Computed values

crystal; symmetry; case; method; formation energy [eV]
MnC₆N₆H₈O₂; C2/m, No. 12; neutral vacancy on the O sublattice (V_O), 46-atom cell, from the pure elements; r²SCAN+rVV10; 1.99
Hf6PtIn2; P-62m; neutral In vacancy, 27-atom cell, from the pure elements; MACE-MPA-0 (machine-learned potential); 2.06